First-principles data

crystal  symmetry  case  method  remark  result
Mo4SSe7  P3m1  -1.5% biaxial strain in the (0001) plane  LDA  -  orientationally averaged effective hole mass (harmonic average) 1.206 m₀
La-123 (La-123)  -  (001) in-plane biaxial strain of +2%  r²SCAN  -  mean density of states in a window of roughly ±0.4 eV centred on E_F 0.393 states/eV per atom; average in-plane stress (tensile positive) 5.068 GPa
rhombohedral ordered Ta₀.₂Nb₀.₈P  R3̄m  under 12 GPa pressure  GGA-PBE  -  mean density of states in a window of roughly ±0.2 eV centred on E_F 0.698 states/eV per atom
hexagonal Co₆ZrGe₃Si₃  P6̄m2  -  r²SCAN  -  lattice parameter a 4.948 Å; unit-cell parameter c 7.551 Å; ρ 7.747 g/cm³; mean nearest-neighbour distance 2.374 Å; shortest Zr–neighbor distance in the first coordination shell 2.576 Å; longest Zr bond length in the first coordination shell 3.093 Å
trigonal Sn₃Cu₂AuNi₆  P3̄m1  -  LAK  -  average volume per atom 14.2 Å3/atom
Fe5Mn  P-3m1  -  GGA-PBEsol  doubtful  mean density of states in a window of roughly ±0.2 eV centred on E_F 1.539 states/eV per atom; spin polarization near the Fermi level 8.79 %; largest atomic spin magnetic moment 1.260 μB
monoclinic PbSn₂SiO₈  P2  -  HSE06@PBE  -  calculated bandgap energy 2.54 eV
orthorhombic ZrHfSr₂O₆  Pmm2  -  HSE06@PBE  -  calculated smallest valence-to-conduction band gap at the same k-point 5.744 eV